HSE06 run on Sc₄AsSbBi₂ [P2/m] finished: near-Fermi-level density of states (DOS, window half-width ≈ 0.2 eV) = 0.108 states/eV per atom
HSE06 run on PbPtS₂Se [C2/m] (remark: doubtful) finished: computed minimum direct band gap = 0.674 eV
TASK run on Bi₄Se₄IBr₃ [Cm] finished: computed band gap Eg = 2.24 eV
r2SCAN run on CuCs₅O₂Te [P4/mmm] finished: average volume per atom = 37.8 Å^3/atom
PBEsol run on BiNiHf [F-43m], biaxially strained by +3% in the (110) plane, cell otherwise fixed finished: lowest q = 0 optical phonon frequency ν_opt (minus sign if imaginary) = 115.6 cm-1
r2SCAN run on TiCuZnIn [F-43m] finished: avg. Fermi velocity vF = 3.354 10⁵ m/s, orientationally averaged unscreened plasma frequency = 3.644 eV, product of resistivity and electron mean free path, averaged over directions = 15.46 10⁻¹⁶ Ω m²
WC run on In₃CuSr [I4mm], lattice parameters set to LaCuIn₃ values finished: near-Fermi-level density of states (DOS, window half-width ≈ 0.2 eV) = 0.366 states/eV per atom
SOGGA run on Sn₃TaS₅TeSe₂ [Pm] (remark: doubtful: it includes the strain energy of another functional's geometry) finished: energy of mixing ΔE_mix (reference states: TaSn₃S₅Se₃ and TaSn₃S₅Te₃, both in space group Pm) = 3.201 meV per atom
rVV10 run on GeSnS2Te2 [P3m1], on the lattice of TiSnS2Te2 finished: computed band gap Eg = 0.00 eV
HSE06 run on Al₂In₄NP₅ [Pm] finished: CBM effective mass = 0.11 m_e
HISS+SOC run on Ag₂Ba₂SeTeCl₂ [P4mm] finished: C13 = 27.19 GPa, C33 = 46.67 GPa, C44 = 19.27 GPa, νH = 0.298, aggregate compressional wave velocity VP = 3.239 km s⁻¹, aggregate shear-wave velocity VS = 1.738 km s⁻¹
HSE06 run on NiIrBa₂O₆ [Fm-3m], biaxially strained by +3% in the (001) plane, cell otherwise fixed finished: computed band gap Eg = 1.68 eV